First-principles data

DFT (r2SCAN) predicts that Ca3Ga3Si2SbO14 in P321 (+1.5% biaxial strain in the (0001) plane) has a calculated E$_g$ (direct) of 4.370 eV.

DFT (r2SCAN) gives K$_2$AgLaCl$_6$ in Fm-3m, No. 225 a mean atomic volume of 32 Å^3/atom.

DFT (PBEsol) gives Ag3Cu2NiIn2 in R3m (at 20 GPa) an average DOS within approximately ±0.2 eV of the Fermi level of 0.278 states/eV per atom.

DFT (PBEsol) gives TaWCo$_4$Al$_2$ in P4/mmm, No. 123 a mean atomic volume of 13 Å^3/atom.

PBEsol+DMFT predicts that Ni$_5$Mn$_2$Sb in I4/mmm, No. 139 has a maximum long-time d-shell magnetic moment in the paramagnetic phase of 3.426 μ_B and an instantaneous d-shell moment (maximum over sites) of 3.610 μ_B.

DFT (PBEsol) predicts that TaRuCoCu in Pmmm has a mean atomic volume of 13 Å^3/atom.

DFT (r2SCAN) predicts that La$_2$Y$_3$LuO$_9$ in P3m1, No. 156 (-1.6% biaxial strain parallel to (10-10)) has a strain energy of 2.539 meV per atom and a mean biaxial stress (tension positive) of -1.654 GPa.

DFT (PBEsol) gives Al$_2$NbVO$_8$ in Pmma, No. 51 (+1.2% biaxial strain parallel to (001)) a directional harmonic mean hole mass ⟨1/m$_h$*⟩⁻¹ of 1.525 mₑ.

vdW-DF2 predicts that Ca$_2$InBi$_5$ in I4/mmm, No. 139 has a mean atomic volume of 35 Å^3/atom.

PET-MAD-S 1.6 (machine-learned potential) gives CuHfN$_2$ in I4$_1$/amd, No. 141 a compression modulus of 202 GPa.

rev-vdW-DF2 predicts that MoOs$_3$ in Pmmn, No. 59 has an average DOS within approximately ±0.2 eV of the Fermi level of 0.795 states/eV per atom.

PET-OMat-S (machine-learned potential) predicts that Sc3Pd2Hg in P4/mmm has a compression modulus of 95 GPa.